DFT results

compound, symmetry, functional, result
Sc2SeO6, "P321, trigonal", r2SCAN meta-GGA, "electrons per atom (filled shells, Sc 3d) 1.1; band centre from the valence band top (filled shells, Sc 3d) -2.67 eV; electrons per atom (filled shells, Se 4p) 1.4; band centre from the valence band top (filled shells, Se 4p) -6.16 eV; electrons per atom (filled shells, O 2p) 4.9; band centre from the valence band top (filled shells, O 2p) -2.32 eV"
Hf2VRu5B2, "P4/mbm, tetragonal", r2SCAN meta-GGA, "electrons per atom (filled shells, B 2p) 2.5; band centre from the Fermi level (filled shells, B 2p) -4.17 eV"